With LAK on r2SCAN+rVV10 geometries, we obtain for 2H-MoS<sub>2</sub> (space group P63/mmc) with Ru replacing 4.17% of the Mo atoms (7.7×10²⁰ cm⁻³) (layered bulk, q = 0 dopants in a periodic supercell, cell fixed at the host r2SCAN+rVV10 lattice, dopant site mm2, spin-orbit coupling not included) (remark: not checked against measurements; another form is close in energy, and other methods may prefer it) a host-core-aligned shift of the conduction band minimum (CBM) with doping of -0.007 eV, a spectral weight P<sub>Km</sub>(k) of the conduction band edge state of 77 % and a Ru character of the CBM of 2.3 %. With DFT (r2SCAN), we obtain for GaN (P63mc) with Ca on 1.39% of the Ga sites (6.1×10²⁰ cm⁻³) (periodic array of neutral dopants, at the undoped r2SCAN lattice, no spin-orbit coupling) (remark: not checked against measurements; its carriers are neither clearly free nor bound) a host-core-aligned shift of the conduction band minimum (CBM) with doping of 0.049 eV, a spectral weight P<sub>Km</sub>(k) of the conduction band edge state of 98 %, a Ca character of the CBM of 0.1 % and a spin splitting at the bottom of the conduction band (E<sub>minority</sub> − E<sub>majority</sub>) of 0.007 eV. Calculations on Zn-doped 4H-SiC (P6₃mc, 1.56% of Si sites substituted, 7.6×10²⁰ cm⁻³) (periodic supercell, dopant charge state q = 0, h site next to 4 C, undoped r2SCAN cell parameters, site point group 3m, SOC not included) with LAK on r2SCAN geometries (remark: not checked against measurements; another form is close in energy, and other methods may prefer it) yield a host-core-aligned shift of the conduction band minimum (CBM) with doping of 0.068 eV, a spectral weight P<sub>Km</sub>(k) of the conduction band edge state of 98 %, a Zn character of the CBM of 0.5 % and a spin splitting at the bottom of the conduction band (E<sub>minority</sub> − E<sub>majority</sub>) of 0.008 eV. With TASK on r2SCAN geometries, we obtain for 3C-SiC (F-43m) with Mg on 3.12% of the Si sites (1.5×10²¹ cm⁻³) (periodic array of neutral dopants, at the undoped r2SCAN lattice, no spin-orbit coupling) (remark: not checked against measurements; its carriers are neither clearly free nor bound) a host-core-aligned shift of the conduction band minimum (CBM) with doping of 0.115 eV, a spectral weight P<sub>Km</sub>(k) of the conduction band edge state of 98 %, a Mg character of the CBM of 0.7 % and a spin splitting at the bottom of the conduction band (E<sub>minority</sub> − E<sub>majority</sub>) of 0.003 eV. Calculations on Bi-doped 4H-SiC (P6₃mc, 1.56% of C sites substituted, 7.6×10²⁰ cm⁻³) (periodic supercell, dopant charge state q = 0, h site next to 4 Si, undoped r2SCAN cell parameters, site point group 3m, SOC not included) with HSE06 on r2SCAN geometries (remark: not checked against measurements; another form is close in energy, and other methods may prefer it) yield a host-core-aligned shift of the conduction band minimum (CBM) with doping of -0.101 eV, a spectral weight P<sub>Km</sub>(k) of the conduction band edge state of 85 % and a Bi character of the CBM of 2.1 %. With HSE06 on r2SCAN+rVV10 geometries, we obtain for 2H-MoS2 (P63/mmc) with Zr on 12.5% of the Mo sites (2.3×10²¹ cm⁻³) (bulk layered crystal, periodic array of neutral dopants, at the undoped r2SCAN+rVV10 lattice, no spin-orbit coupling) (remark: not checked against measurements; its carriers are neither clearly free nor bound) a host-core-aligned shift of the conduction band minimum (CBM) with doping of 0.120 eV, a spectral weight P<sub>Km</sub>(k) of the conduction band edge state of 88 % and a Zr character of the CBM of 1.0 %.